First-principles data

formula	space group	system	functional	remark	result
Ag3Rb2FrSb2	R-3m	neutral vacancy on the Fr sublattice, calculated in a cell of 32 atoms	AM05	doubtful	total spin moment per cell 0.001 Bohr magnetons; highest spin magnetic moment among all atomic sites 0.000 Bohr magnetons
VAgF6	P42/mcm	neutral vacancy on the F sublattice (site 2 of 2), calculated in a cell of 32 atoms	r²SCAN+D3(BJ)	-	total spin moment per cell 1 Bohr magnetons; highest spin magnetic moment among all atomic sites 0.732 Bohr magnetons
fergusonite NbLaO4	-	Cd at the La position, substituted fraction x = 1/4	PBEsol	doubtful: the moment doesn't fit the electron count, so bands are partly filled on this k-mesh	total spin moment per cell 0.790 Bohr magnetons; highest spin magnetic moment among all atomic sites 0.081 Bohr magnetons
ZnNiLa2O6	C2/m	neutral H at an interstitial site, calculated in a cell of 40 atoms	r²SCAN+rVV10	-	total spin moment per cell 1 Bohr magnetons; highest spin magnetic moment among all atomic sites 0.820 Bohr magnetons
V2CaO4	I41/amd	Co at the vanadium position, substituted fraction x = 1/8	r²SCAN+rVV10	-	total spin moment per cell 2 Bohr magnetons; highest spin magnetic moment among all atomic sites 2.618 Bohr magnetons
CuLi2O2	C2/m	Se at the O position, substituted fraction x = 1/12	optPBE-vdW	doubtful: the moment doesn't fit the electron count, so bands are partly filled on this k-mesh	total spin moment per cell 5.121 Bohr magnetons; highest spin magnetic moment among all atomic sites 0.534 Bohr magnetons
Al7GaAs8	Amm2	neutral vacancy on the Al sublattice (site 2 of 4), calculated in a cell of 64 atoms	PBEsol+SOC	doubtful: the moment doesn't fit the electron count, so bands are partly filled on this k-mesh	total spin moment per cell 1.946 Bohr magnetons; highest spin magnetic moment among all atomic sites 0.183 Bohr magnetons; maximum on-site orbital magnetic moment (absolute value) 0.002 Bohr magnetons
Al4In2P5As	P3m1	neutral vacancy on the P sublattice (site 5 of 5), calculated in a cell of 48 atoms	PBEsol	doubtful: the moment doesn't fit the electron count, so bands are partly filled on this k-mesh	total spin moment per cell 0.556 Bohr magnetons; highest spin magnetic moment among all atomic sites 0.047 Bohr magnetons
Al4Ga4Te3Se5	P3m1	P at the Te position (site 1 of 3), substituted fraction x = 1/9	rVV10	doubtful: the moment doesn't fit the electron count, so bands are partly filled on this k-mesh	total spin moment per cell 0.646 Bohr magnetons; highest spin magnetic moment among all atomic sites 0.109 Bohr magnetons
HfCu2Br6	R-3	neutral vacancy on the Hf sublattice, calculated in a cell of 36 atoms	r²SCAN+D3(BJ)	-	total spin moment per cell 4.001 Bohr magnetons; highest spin magnetic moment among all atomic sites 0.358 Bohr magnetons
chalcopyrite AlCuSe2	I-42d	Ag at the Al position, substituted fraction x = 1/8	PBEsol	doubtful	total spin moment per cell 0.493 Bohr magnetons; highest spin magnetic moment among all atomic sites 0.028 Bohr magnetons
Ni2Pt3Co	C2/m	neutral vacancy on the Ni sublattice (site 3 of 3), calculated in a cell of 36 atoms	PBEsol	doubtful	total spin moment per cell 25.4 Bohr magnetons
Hg4Cd4S5Te3	Pm	As at the Te position (site 1 of 3), substituted fraction x = 1/6	r2SCAN	doubtful: the moment doesn't fit the electron count, so bands are partly filled on this k-mesh	total spin moment per cell 0.667 Bohr magnetons; highest spin magnetic moment among all atomic sites 0.153 Bohr magnetons
ZnCa2N2	I4/mmm	Cu at the Zn position, substituted fraction x = 1/5	PBE0	doubtful: a missing or small moment may come from starting with too little spin, or none	total spin moment per cell 0.000 Bohr magnetons; highest spin magnetic moment among all atomic sites 0.000 Bohr magnetons
scheelite-type ZrSiO4	-	Cd at the Si position, substituted fraction x = 1/8	rSCAN	-	total spin moment per cell 2 Bohr magnetons; highest spin magnetic moment among all atomic sites 0.221 Bohr magnetons
NiFeSe4	C2/m	Co at the Ni position, substituted fraction x = 1/6	HSE06	-	total spin moment per cell 12.99 Bohr magnetons; highest spin magnetic moment among all atomic sites 2.787 Bohr magnetons
MgCa5S6	C2/m	In at the Ca position (site 1 of 3), x_In = 20%	TM	doubtful: the moment doesn't fit the electron count, so bands are partly filled on this k-mesh	total spin moment per cell 0.875 Bohr magnetons; highest spin magnetic moment among all atomic sites 0.302 Bohr magnetons
HgRhF6	R-3	neutral Rh interstitial, 32-atom cell	r²SCAN+rVV10	-	total spin moment per cell 1 Bohr magnetons; highest spin magnetic moment among all atomic sites 0.208 Bohr magnetons
Ti2Cl3I3	Amm2	Pb at the Ti position, substituted fraction x = 1/8	r²SCAN+D3(BJ)	doubtful: the cells may differ in a second way, such as a distortion that only some of them made, so their differences needn't come from the stated change	total spin moment per cell 6 Bohr magnetons; highest spin magnetic moment among all atomic sites 1.014 Bohr magnetons
V2ZrCaO8	I-4m2	Ti at the vanadium position (site 1 of 2), substituted fraction x = 1/6	r²SCAN+rVV10	-	total spin moment per cell 1 Bohr magnetons; highest spin magnetic moment among all atomic sites 0.132 Bohr magnetons
wurtzite MgSe	-	Re at the Mg position, substituted fraction x = 1/36	r2SCAN	doubtful: two programs disagree under PBEsol	total spin moment per cell 1 Bohr magnetons; highest spin magnetic moment among all atomic sites 0.582 Bohr magnetons
Cr4InAuS8	F-43m	neutral native Cr interstitial, calculated in a cell of 28 atoms	AM05	-	total spin moment per cell 28.05 Bohr magnetons; highest spin magnetic moment among all atomic sites 3.640 Bohr magnetons
kesterite Cu2ZnGeS4	I-4	Ni substituting for Cu (site 2 of 2), 12.5% Ni	PBEsol	-	total spin moment per cell 1 Bohr magnetons; highest spin magnetic moment among all atomic sites 0.605 Bohr magnetons
Zr2Hf3SSe9	P3m1	neutral vacancy on the Se sublattice (site 8 of 9), calculated in a cell of 45 atoms	rVV10	doubtful	total spin moment per cell 0.192 Bohr magnetons; highest spin magnetic moment among all atomic sites 0.020 Bohr magnetons